Formula & Case & Method & Remark & O 1s binding energy shift in the initial-state approximation, relative to the O mean in the pristine film [eV] & O 1s binding energy shift in the initial-state approximation, relative to the same atom without the defect [eV] \\
\hline
amorphous InGaZnO4 & O atom (bonded to 1 In, 1 Ga and 2 Zn; 2.92 Å from the defect) at interstitial H (charge -1; as a hydroxyl; nearest metals Zn at 2.4 Å, Zn at 2.4 Å, Zn at 2.5 Å, In at 2.7 Å and Ga at 2.8 Å) & r2SCAN & not checked against measurements; a learned potential made the glass; metals trap two of the electrons, and in HSE06 such forms are almost never as stable as charge +1; includes a lasting rearrangement of the glass; without the cell's charged background, about 0.2 eV higher per unit of positive charge; with the core hole its sign may differ & -0.26 & -0.04 \\